Within r2SCAN+rVV10, a single carbon adatom on a bare ZrN(100) surface (remark: the program warned about an electronic state) is found to have a shortest adatom–N bond length at the global-minimum site of 1.38 Å, a vertical adatom height in the most favourable adsorption site, referenced to the clean surface's outermost atom of 1.05 Å, a net Bader charge at the lowest-energy adsorption site of -0.64 e and a magnitude of the adatom's Hirshfeld magnetic moment (spin only) at the lowest-energy site of 0.00 μB.